* bare (001)-oriented monoclinic HfO₂ surface, ordered monolayer of the carboxylic acid C7H5F9O2 (R-COOH → RCOO* + H*, R = 1H,1H,2H,2H-perfluorohexyl, H* on a surface anion), 3.79 × 10¹⁴ molecules/cm², 1 per cell: BEEF-vdW on rev-vdW-DF2 geometries (remark: not checked against measurements; the surface may rebuild to a lower form; includes a rearrangement of the surface) SAM formation energy per molecule vs the unfunctionalized surface and gas-phase precursor (negative if exothermic) -2.25 eV
* TMS-functionalized α-cristobalite SiO₂(101) with 2.4 O-TMS and 2.4 OH per nm², B atom (bonded to 3 H, and to O of the surface) of intact adsorbed BH3, coverage 0.61 × 10¹⁴ cm⁻²: r2SCAN ΔSCF on r2SCAN+rVV10 geometries (remark: its lab check passed, but had no case like this; one of several forms of this termination; at best metastable, as a reacted form is lower) B 1s binding energy (referenced to the vacuum level of the adsorbate-free surface, calibrated to one measured line) 194.01 eV
* amorphous multicomponent oxide with In, Ga and Zn cations in a mole ratio of 1:2:1, O atom (neighbours Ga at 1.88 Å (which has 4 O), Ga at 1.99 Å (4 O), Zn at 2.11 Å (4 O), Ga at 2.12 Å (4 O); 3.59 Å from the defect) at interstitial H (charge -1; as H on metal; nearest metals Ga at 1.6 Å, In at 2.1 Å, Zn at 2.9 Å, Zn at 3.4 Å and Zn at 3.4 Å): HSE06 on r2SCAN geometries (remark: such values missed their lab check; a learned potential made the glass; usually not the lowest form at this charge; includes a lasting rearrangement of the glass) NQCC C_Q for ¹⁷O 2.68 MHz, asymmetry parameter η of the electric field gradient tensor 0.59
* gaseous TiCl(NMe2), name: chloro(dimethylamido)titanium: binary-encounter-Bethe (BEB) theory on G0W0 levels//ωB97X-D3(BJ) (remark: not checked against measurements) electron-impact TICS at 50 eV 15.8 Å², electron-impact TICS at 70 eV 16.6 Å², electron-impact TICS at 100 eV 16.0 Å², electron-impact TICS at 200 eV 12.7 Å², electron-impact TICS at 500 eV 7.43 Å², electron-impact TICS at 1000 eV 4.50 Å²
* (110)-oriented rock-salt MgO/ZnO superlattice, 3 and 1 cation planes in turn, stress-free, space group Pmmm, pseudocubic axes a ≤ b: r2SCAN+rVV10 (remark: this method missed its lab check) soft-mode frequency along the a axis 157 cm^-1, wavenumber of the soft transverse optical phonon polarised along b 157 cm^-1, c-axis soft-mode frequency 210 cm^-1, a-axis soft-mode contribution normalized to the a-axis ionic dielectric constant 0.12, soft-mode fraction of the ionic dielectric constant along b 0.12, relative weight of the soft mode in the phonon part of the permittivity (E ∥ c) 0.11
* cubic GaP in F4̄3m, #216, substitutional S on the P site at the P-core 30° Shockley partial, Burgers vector 1/6⟨112⟩, line along ⟨110⟩, glide plane (111), core structure: glide set, with its core atoms paired along the line, one defect per 15.4 Å of line: HSE06 on r2SCAN geometries (remark: not checked against measurements; includes the potential of a charged line, which depends on the cell) charge transition level ε(+1/-1) at the dislocation core, relative to the bulk VBM 0.65 eV
* gas-phase protolysis Ni(CH2CHCH2)Cp + HN(CH3)2 → Ni(N(CH3)2)Cp + CH3CHCH2: ωB97M-V//ωB97X-D3(BJ) (remark: this method missed its lab check on transition metals' reaction enthalpies) reaction enthalpy ΔHr (298 K) 37.6 kJ mol⁻¹, reaction Gibbs energy ΔrG at 100 °C and 1 bar 24.5 kJ mol⁻¹, reaction Gibbs energy ΔrG at 200 °C and 1 bar 21.4 kJ mol⁻¹, reaction Gibbs energy ΔrG at 300 °C and 1 bar 18.4 kJ mol⁻¹, reaction Gibbs energy ΔrG at 400 °C and 1 bar 15.4 kJ mol⁻¹
* interstitial O atom in the vicinity of the a-HfO₂/a-InGaZn₄O₇ interface, in a-InGaZn₄O₇, 0.1 Å from interface 2, bonded to 2 O when q = +2 and to 1 Ga + 1 Hf + 1 Zn when q = -2: DFT-HSE06 (remark: one site in one model; the glass itself may hold the carrier; not converged with the cell's size; this method missed its lab check) thermodynamic transition level ε(0/-2) relative to the valence band maximum of amorphous InGaZn₄O₇ 1.76 eV, thermodynamic transition level (0/-2), energy below the conduction band minimum of amorphous InGaZn₄O₇ 0.71 eV, thermodynamic transition level ε(0/-2) relative to the valence band maximum of amorphous HfO₂ 1.78 eV, thermodynamic transition level (0/-2), energy below the conduction band minimum of amorphous HfO₂ 3.78 eV
* hexagonal InP in P6₃mc, #186, cleavage fracture on (101̄0) planes, WZ, layer spacing at cut 2.41 Å, both faces In–P terminated: DFT-r2SCAN (remark: not checked against measurements) ideal work of separation to form two surfaces relaxed with (1×1) periodicity 1.262 J m⁻², unrelaxed cleavage energy (total for both faces) 2.02 J m⁻², critical cleavage stress σc for rigid separation 13.8 GPa, displacement jump at peak traction 0.6 Å, rigid W_sep per broken bond 1.80 eV
* bare Ru(0001), band of the symmetric N-C stretch of CH3 bonded to N (4 modes per cell) at the reacting site after the step Hf(NMe2)4 → Hf(NMe2)3* + NMe2*, 1.0 nm² cell: r2SCAN+rVV10 (remark: such values missed their lab check in r2SCAN+rVV10; the product may have lower forms) lowest harmonic normal-mode frequency within the band 918 cm^-1, harmonic wavenumber of the highest mode in the band 960 cm^-1
* gas-phase ion-pair formation e⁻ + ZrH(vinyl)3 → ZrH(vinyl)2⁺ + C2H3⁻ + e⁻: r2SCAN-D4//ωB97X-D3(BJ) (remark: not checked against measurements) minimum energy thermochemically required for the reaction at 0 K 8.97 eV
* In substituting for Hf near the a-HfO₂/a-InGaZnO₄ interface, layer: amorphous HfO₂, distance from interface 1: 2.1 Å, bonded atoms: 7 O: DFT-HSE06 (remark: one site in one model) integrated spin density in charge state 0 1 μ_B, shortest bond length of the In atom, to O, charge state 0 2.051 Å, partial charge of the indium atom from intrinsic atomic orbitals, charge state 0 1.15 e, highest Hirshfeld atomic spin density, on O, q = 0 0.58 μ_B
* a shorted capacitor of polar (Pca21) Hf0.5Zr0.5O2 (001) between RuAl(110) electrodes, 8 cation planes thick, ordered alloy, CsCl-type RuAl strained to fit the film, abrupt single-domain model, polarization counted from cubic fluorite, with 1/2 O removed and 1/2 F added for each outermost cation at its top interface, polarized toward the top interface, planes counted from the interface that the polarization points away from: r2SCAN+rVV10 (remark: not checked against measurements) mean Bader charge per cation in cation plane 7 2.67 e, mean Bader charge per cation in cation plane 8 2.32 e
* formation of CH₃N(CH₂)NH₂* and H* from (CH₃)₂NNH₂* on the Ir(111) slab with EtCp preadsorbed at a surface density of 1.9 nm⁻², A = 1.61 nm²: harmonic transition-state theory on optB88-vdW//rev-vdW-DF2 (remark: the same calculation in rev-vdW-DF2 missed its lab check on clean surfaces' barriers; any barrier to entering the layer is left out; may be too fast, as any rise to the separated fragments isn't counted) log10 of the reactive sticking probability at 300 °C, assuming no blocking by the layer -0.3
* amorphous In-Ga-Zn oxide (In:Ga:Zn = 2:1:2), In atom (bonded to 6 O; to 5 O without the defect; 3.82 Å from the defect) at interstitial H (charge -1; as a hydroxyl; nearest metals In at 2.6 Å, Zn at 2.6 Å, Zn at 2.6 Å, In at 2.7 Å and In at 2.8 Å): LAK on r2SCAN geometries (remark: such values missed their lab check, which had only other elements; a learned potential made the glass; it may ionize in a larger cell; metals trap two of the electrons, and in HSE06 such forms are almost never as stable as charge +1) nuclear quadrupole interaction constant C_Q(¹¹⁵In) 238 MHz
* CH₃NCH* → CH₂NCH* + H* elementary reaction on Si-terminated IrSi ((011) facet, axes b < a < c) with an Si precoverage of 7.6 per nm², A = 1.57 nm²: r2SCAN+rVV10//rev-vdW-DF2 (remark: the same calculation in rev-vdW-DF2 missed its lab check on clean surfaces' barriers; the surface itself rearranges) activation energy from the adsorbed reactant 1.16 eV, reverse barrier height, Eb,rev, from products at infinite separation on the surface 0.84 eV, ΔEa,app (covered − clean), with gas-phase reference states -1.28 eV